First-principles data

Q: What does DFT-HSE06 give for the (110) rock-salt CsCl surface (Fm3̄m, cubic) (d_slab = 12.2 Å)?
A: The electron affinity χ is 1.07 eV.

Q: What does DFT-PBEsol give for a (112̄0)-oriented surface of potassium sodium fluoride KNaF₂ (R3̄m, rhombohedral) (d_slab = 7.0 Å)?
A: The electron affinity χ is 1.02 eV.

Task: estimate the DFT-r2SCAN result for the (010) surface of Mg4ZnO5 (Immm) (4.2 Å film).
Answer: electron affinity χ 1.93 eV

Q: What does DFT-PBE give for the (10-11) surface of ilmenite-type LiNbO3 (R-3) (4.3 Å film)?
A: The electron affinity χ is 3.87 eV.
Experimentally, LiNbO3 (R3c) has an electron affinity of 1.5 eV.

Q: What does r2SCAN+rVV10 give for a 2D slab of tantalum rhodium sulfide TaRhS₄?
A: The electron affinity χ is 5.50 eV.

Task: estimate the DFT-PBEsol result for the (110) ZrGeTe₄ surface (Cmc2₁, orthorhombic) (d_slab = 7.7 Å).
Answer: electron affinity χ 4.22 eV

Q: What does DFT-PBE give for the (0001) ilmenite CdSnO₃ surface (R3̄, rhombohedral) (d_slab = 14.8 Å)?
A: The electron affinity χ is 4.54 eV.

Q: What does DFT-PBE give for a (101̄0)-oriented surface of lead tin sulfide PbSnS₂ (R3̄m, rhombohedral) (d_slab = 4.8 Å)?
A: The electron affinity χ is 4.08 eV.

Task: estimate the DFT-r2SCAN result for the (010) surface of Ag4SeTe (Pc) (4.3 Å film).
Answer: electron affinity χ 3.67 eV

Task: estimate the r2SCAN+D4 result for the (100) KAg₂AsO₄ surface (I4̄2m, tetragonal) (d_slab = 5.9 Å).
Answer: electron affinity χ 4.24 eV

Task: estimate the revTPSS result for a film, in (010) orientation, of hafnium zirconium oxide HfZrO₄ (~7 Å thick ({100} of the parent tetragonal lattice), outermost O replaced by Se).
Answer: electron affinity χ 4.26 eV

Q: What does DFT-PBE give for a (010)-oriented surface of zirconium hafnium oxide ZrHf₃O₈ (Cmmm, orthorhombic) (d_slab = 10.4 Å)?
A: The electron affinity χ is 4.19 eV.

Q: What does HSE06@PBE give for a 2D slab of In₂TeSe (P3m1, trigonal) (number of layers: 2)?
A: The electron affinity χ is 4.12 eV.

Task: estimate the HSEsol result for the (101̄0) 2H-SiC surface (13.4-Å-thick slab passivated with hydrogen).
Answer: electron affinity χ 2.06 eV

Q: What does PBE0@PBE give for a 2D slab of 4H-SnS₂ (P6₃mc, hexagonal) (number of layers: 4) (remark: doubtful)?
A: The electron affinity χ is 4.79 eV.
When SnS2 (P-3m1) is measured, the electron affinity is 4.2 eV.

Task: estimate the DFT-PBEsol result for a film, in (112̄0) orientation, of In₂PSb (approximately 9 Å thick, {110} in cubic notation).
Answer: electron affinity χ 3.93 eV

Q: What does DFT (LDA) give for a 2D slab of PtSSe (P2₁/m, monoclinic) (1-layer-thick film)?
A: The electron affinity χ is 4.70 eV.

Task: estimate the DFT-PBEsol result for the (101̄0) PbSi₅C₆ surface (P31m, trigonal) (d_slab = 4.8 Å).
Answer: electron affinity χ 5.47 eV

Q: What does DFT-PBE give for the (111) Ge surface (6.7-Å-thick slab passivated with hydrogen)?
A: The electron affinity χ is 4.10 eV.

Task: estimate the DFT (LDA) result for a 2D slab of tungsten molybdenum sulfide WMoS₄ (Cm, monoclinic) (1-layer-thick film).
Answer: electron affinity χ 4.13 eV

Task: estimate the DFT-PBEsol result for a (100)-oriented surface of stishovite (SiO₂) (d_slab = 8.4 Å).
Answer: electron affinity χ 3.95 eV
In the lab, SiO2 (amorphous) shows an electron affinity of 0.9 eV (298 K).

Task: estimate the DFT-r2SCAN result for a (112̄0)-oriented surface of copper indium oxide CuInO₂ (P3m1, trigonal) (d_slab = 3.5 Å).
Answer: electron affinity χ 4.02 eV

Task: estimate the DFT-PBE result for the (112̄0) MgCd₂S₂Se surface (P3m1, trigonal) (d_slab = 8.4 Å).
Answer: electron affinity χ 4.14 eV

Task: estimate the r2SCAN+D3(BJ) result for a 2D slab of t-BaSnF₄ (number of layers: 2).
Answer: electron affinity χ 2.10 eV